r²SCAN run on SrAl2(PO4)2F2 (P2_12_12_1, orthorhombic) finished: rms displacement along one axis at 298 K (Sr) = 0.107 Å, rms displacement along one axis at 298 K (Al) = 0.063 Å, rms displacement along one axis at 298 K (P) = 0.059 Å, rms displacement along one axis at 298 K (O) = 0.080 Å, rms displacement along one axis at 298 K (F) = 0.086 Å